Computed values

DFT (LDA) gives Zr$_2$Hf$_3$Se$_7$Te$_3$ (P3m1) (remark: doubtful: it includes the strain energy of another functional's geometry) a ΔH$_f$ of -1.2 eV atom⁻¹.

DFT (LDA) predicts that barium metasilicate (BaSiO$_3$) (P2$_1$2$_1$2$_1$) (+1.2% equibiaxial strain in (001)) has a calculated lowest direct bandgap of 4.572 eV.

DFT-PBEsol gives Co5Ge (Cmmm) an electronic density of states near the Fermi level (within about 0.2 eV) of 1.226 states/eV per atom, a spin polarization ratio near the Fermi energy of -48.42 %, a largest single-site spin moment (m$_{max}$) of 1.354 μB, a magnetocrystalline anisotropy energy E$_{MCA}$ (positive favors an easy axis) of 0.005 meV/atom, a magnetocrystalline anisotropy energy density (positive for an easy axis) of 0.074 MJ/m³ and an orbital magnetic moment of the most magnetic element of 0.053 μB.

DFT-r2SCAN gives Tl5HF4 (C2/m) (on the lattice of Cs5HF4) a nearest-neighbor distance averaged over all atoms of 2.416 Å and a ⟨d⟩ from the Tl site to its 6 NNs of 3.038 Å.

DFT-PBEsol predicts that In$_2$Pu (Fd$\bar{3}$m) (remark: without LO-TO splitting) has a highest optical phonon frequency at Γ of 220 1/cm.

DFT-PBEsol predicts that CdZnCs$_4$Sb$_2$H$_2$ (Pm) (uniaxially strained by +1% along [001], zero transverse strain) (remark: doubtful) has a hole effective mass m$_h$* harmonically averaged over directions of 0.383 m0.

B3PW91 predicts that Ge$_3$Cl$_2$Br$_4$ (P$\bar{3}$m1) (+3.6% equibiaxial strain in (0001)) has a calculated electronic band gap of 3.3 eV.

DFT (LDA) predicts that InTlF$_6$ (R$\bar{3}$) has a C33 of 83.11 GPa, a C44 of 31.46 GPa, a Poisson's ratio (Voigt–Reuss–Hill average) of 0.374, a polycrystalline longitudinal sound velocity of 3.706 km/s, a transverse wave speed c$_T$ in a polycrystalline solid of 1.663 km/s and a θ$_D$ from elastic constants of 234.9 K.

DFT (LDA) gives PtCoFe (P6$_3$/mmc) (P = 1.5 GPa) a calculated electronic band gap of 0.0 eV.

MACE-MPA-0 (machine-learned potential) predicts that BaPt2Sb2 (I4/mmm) has a volume per atom of 26 Å3/atom.

AM05 predicts that WMoS$_6$ (P4mm) (remark: doubtful: it includes the strain energy of another functional's geometry) has a ΔH$_f$ of 0.0 eV atom⁻¹.

DFT-r2SCAN gives SnRhHfLi (F$\bar{4}$3m) a bulk modulus of 140 GPa.

DFT-PBEsol gives Al$_2$CoFe$_5$ (Pbam) (using the Fe$_5$CoGa$_2$ cell parameters) a total magnetic moment per atom of 1.6 μB/atom.

DFT-PBEsol predicts that Mo$_4$V$_9$ (R$\bar{3}$m) has an electronic density of states near the Fermi level (within about 0.4 eV) of 0.996 states/eV per atom.

MS0 gives ZrRe$_3$S$_4$Te$_4$ (R3m) an electronic density of states near the Fermi level (within about 0.4 eV) of 0.406 states/eV per atom.

SOGGA11 predicts that C4H2N10O7 (Pc) has a hole effective mass m$_h$* harmonically averaged over directions of 3.774 m0.